Formula  System  Functional  Activation barrier for chlorine vacancy migration in three dimensions [eV]
B2 CsCl  ion: Cl, by: vacancy, directions: 3  r2SCAN+rVV10 (on a learned potential's structures, which DFT didn't relax again where its forces were small, with any size correction from that potential's own relaxations)  0.54